{"compound": "SrBiS2F", "space_group": "P4/nmm", "system": "sheet, 2 layers", "method": "r²SCAN+rVV10", "ionization potential [eV]": 5.31}